DFT results

With ωB97M-V//ωB97X-D3(BJ), we obtain for the gas-phase dissociation Ti(SiMe3)Cl3⁺ (rearranged) → Ti(SiMe3)Cl2⁺ (rearranged) + Cl (remark: not checked against measurements; a ground state's spin is unsure) an energy of dissociation at 0 K of 4.19 eV.
With ωB97M-V//ωB97X-D3(BJ), we obtain for the gas-phase dissociation Ir(acac)(C2H4)⁻ → Ir(acac)⁻ + C2H4 (acac: acetylacetonato) (remark: not checked against measurements; a ground state's spin is unsure) an energy of dissociation at 0 K of 2.98 eV.
With ωB97M-V//ωB97X-D3(BJ), we obtain for the gas-phase dissociation TiCp(OH)3⁺ → TiCp(OH)2 + OH⁺ (remark: not checked against measurements) an energy of dissociation at 0 K of 8.52 eV.
Calculations on the gas-phase dissociation Zr(SiMe3)Cl3⁻ → Zr(SiMe3)Cl2⁻ + Cl with ωB97M-V//ωB97X-D3(BJ) (remark: not checked against measurements) yield an energy of dissociation at 0 K of 5.26 eV.
Calculations on the GeHFCl⁻ + F dissociation channel of isolated GeHF<sub>2</sub>Cl⁻ with ωB97M-V//ωB97X-D3(BJ) (remark: not checked against measurements) yield an energy of dissociation at 0 K of 3.49 eV.
With ωB97M-V//ωB97X-D3(BJ), we obtain for the PtO⁺ + F dissociation pathway of isolated PtOF⁺ (remark: not checked against measurements) an energy of dissociation at 0 K of 2.66 eV.
Calculations on the gas-phase dissociation Nb(NMe2)⁻ → Nb⁻ + NMe2 with ωB97M-V//ωB97X-D3(BJ) (remark: not checked against measurements; an atom's spin-orbit lowering may be too small) yield an energy of dissociation at 0 K of 3.24 eV.
Calculations on the gas-phase dissociation RhCp(NMe3)⁻ → Rh(NMe3) + Cp⁻ with ωB97M-V//ωB97X-D3(BJ) (remark: not checked against measurements; a ground state's spin is unsure; the ion is at best metastable; a dipole-bound anion wouldn't show in this basis) yield an energy of dissociation at 0 K of 1.50 eV.